Computed values

Task: estimate the PBE0-D3(BJ) result for gaseous Hacac (Hacac: acetylacetone (enol)).
Answer: dipole moment 3.17 D, HOMO energy -7.04 eV, calculated HOMO-LUMO gap 5.80 eV, zero-point energy 322.8 kJ/mol and standard entropy at 298 K 366 J/(mol K)

Q: What does r2SCAN on r2SCAN+rVV10 geometries give for the reaction Si-O + HBr → Si-Br + H-O of one molecule with one Si-O bond in Si32P4O74 model of phosphosilicate glass with one phosphorus atom per eight silicon atoms (min. found across such bonds) (remark: barely checked against measurements; the glass is a bond-switching model; probably about 0.2 eV too low, to judge by coupled cluster on molecules)?
A: The transition-state energy (relative to the free gas and the empty glass) is 0.87 eV.

Q: What does PBE0-D3(BJ) on r2SCAN+rVV10 geometries give for the reaction Si-N + H2O → Si-OH + H-N of one molecule with one Si-N bond in a-SiCN:H with 21 at.% H (modeled as Si46N32C26H28) (a single 1.81 Å bond taken as typical, Si under attack has 3 Si–N and 1 Si–C bonds, leaving N bridges 3 Si with angles of 113° and 121° to the attacked bond) (remark: not checked against measurements; the glass is a bond-switching model; other bonds change too; this glass's gap and easiest reactions may be those of defects)?
A: The energy of the molecule beside the bond before it reacts (relative to the free gas and the empty glass) is -0.39 eV.

Q: What does harmonic transition-state theory on rev-vdW-DF2 give for the dissociation of adsorbed CH2NCH2 into adsorbed CH2NCH and H on Mo/N-terminated β-Mo2N(001) (remark: this method missed its lab check on barriers; the program warned about an electronic state)?
A: The log10 of the forward rate constant in s⁻¹ (200 °C) is 9.3, the log10 of the forward rate constant in s⁻¹ (300 °C) is 10.0, the log10 of the forward rate constant in s⁻¹ (400 °C) is 10.5 and the log10 of the backward rate constant in s⁻¹ (300 °C, per site at unit coverages) is 7.0.

Task: estimate the PBE0-D3(BJ) result for the gas-phase reaction Co(C5Me5)2 → Co(C5Me5) + C5Me5 (remark: not checked against measurements; a ground state's spin is unsure).
Answer: bond dissociation enthalpy at 298 K 367.7 kJ/mol and reaction entropy at 298 K and 1 bar 218 J/(mol K)

Task: estimate the DFT (PBEsol) result for Ag at the coincidence interface of Cu(111) with Ta-terminated rock-salt TaN(111) (one solute atom per 0.72 nm², matched at 13:9 surface cells, rotated by 13.9°, TaN strained by -2.3% and -2.3%) (remark: the same calculation in r2SCAN missed its lab check; an idealized interface, with no sites tried inside the TaN; the partner has distorted; the conductor would break within itself first).
Answer: Rice-Wang change in the work of separation per solute atom (negative if embrittling) (solute on the TaN fracture surface) -0.69 eV

Task: estimate the HSE06 on r2SCAN geometries result for an In atom (bonded to 5 O at 2.08 to 2.17 Å) in amorphous In-Ga mixed oxide with a molar In-to-Ga ratio of 1:1 (defect-free, melt-quenched sample 4) (remark: such values missed their lab check, which had only other elements; a learned potential made the glass).
Answer: quadrupole coupling C_Q of ¹¹⁵In 249 MHz

Q: What does scalar-relativistic MP2 give for an isolated Fe⁰–Ta⁰ atom pair (zero of energy at infinitely separated atoms, lowest electronic state obtained) (remark: not checked against measurements)?
A: The interaction energy (0.35 Å apart) is 6892.5 eV, the interaction energy (0.4 Å apart) is 4654.7 eV, the interaction energy (0.8 Å apart) is 368.0 eV and the interaction energy (0.9 Å apart) is 205.9 eV.